Calculated properties

According to DFT (r2SCAN), an In atom (with a share of the trapped electrons; neighbours O at 2.10, 2.24 and 2.28 Å; nearest metal Ga at 2.63 Å; 2.55 Å from the defect) at interstitial H (charge -1; as a hydroxyl; nearest metals In at 2.6 Å, In at 2.6 Å, In at 2.6 Å, Ga at 2.8 Å and In at 2.9 Å) in amorphous indium-gallium oxide (2:1 In:Ga) (remark: such values missed their lab check, which had only other elements; a learned potential made the glass; it may ionize in a larger cell; metals trap two of the electrons, and in HSE06 such forms are almost never as stable as charge +1) has a ¹¹⁵In NMR quadrupolar coupling parameter C_Q of -470 MHz and an electric field gradient asymmetry parameter of 0.37.